r²SCAN predicts that SrGdAgS3 (No. 12) has a ΔE_f of -1.85 eV per atom. r²SCAN predicts that Ta2Si (No. 140) has a real part of the relative permittivity at 633 nm of 8.0 and an imaginary relative permittivity (2nk) at 633 nm of 22. r²SCAN gives Cs2CoO3 (Cmce) a T_MFA of 1020 K, a Curie–Weiss θ of -1040 K, a spin wave (SW) bandwidth W_SW of 115 meV, a spin-wave velocity along the fastest direction of 52 km s⁻¹ and a lowest magnon velocity of 3.5 km s⁻¹. r²SCAN+U gives MgNiGeO4 (No. 74) a ratio of bulk modulus to shear modulus of 2.23, a longitudinal sound velocity v_L of 7.48 km s⁻¹, a sound velocity v_T (shear mode) of 3.96 km s⁻¹, a mean acoustic wave velocity of 4.43 km s⁻¹, a Debye temperature θ_D of 606 K and a κ_L,min of 1.8 W m-1 K-1. r²SCAN predicts that BaAl2Sb2O7 (No. 155) has an effective mass of electrons of 0.89 m_0. r²SCAN+rVV10 gives C9H11ClN4 (P-1) an elastic tensor component C24 of 2.1 GPa, an elastic tensor component C25 of 0.0 GPa, an elastic tensor component C26 of -1.8 GPa, an elastic tensor component C34 of -3.1 GPa, an elastic tensor component C35 of 1.2 GPa and an elastic tensor component C36 of 0.0 GPa. r²SCAN gives Sc2ZrNi4Ge2Si2 (No. 71) a ⟨ε_2^inter⟩ (800–2500 nm) of 29. r²SCAN gives ordered Mg0.5Zn0.5Ag (No. 119) an average atomic basin volume of magnesium from Bader analysis of 6.0 Å^3, an average atomic basin volume of silver from Bader analysis of 21.9 Å^3 and an average atomic basin volume of zinc from Bader analysis of 16.9 Å^3.